crystal & symmetry & system & theory & remark & formation energy [eV/atom] \\
\hline
rhombohedral InSb$_2$Te$_4$ & No. 166 & 2D form, thickness 1 layer & DFT (LDA) & - & -0.10 \\
KBaSb & P63/mmc & - & DFT (r2SCAN) & - & -1.02 \\
hexagonal Ti$_6$CoSe$_2$ & No. 189 & - & SevenNet-l3i5 (machine-learned potential) & - & -0.68 \\
orthorhombic ordered CoZnSn$_{0.5}$Si$_{0.25}$Ge$_{0.25}$ & No. 44 & - & vdW-DF-cx & doubtful: it includes the strain energy of another functional's geometry & -0.05 \\
cubic IrNiCuAl & No. 216 & - & BEEF-vdW & doubtful: it includes the strain energy of another functional's geometry & -0.39 \\
PrCu2Ge2 & I4/mmm & - & DFT (r2SCAN) & - & -0.64 \\
Ba3SrZn8Al2Sn6 & Fmm2 & - & r²SCAN+SOC & doubtful: it includes the strain energy of another functional's geometry & -0.41 \\
monoclinic Ag$_8$Zn$_2$Ga & No. 12 & - & DFT (PBEsol) & - & -0.04 \\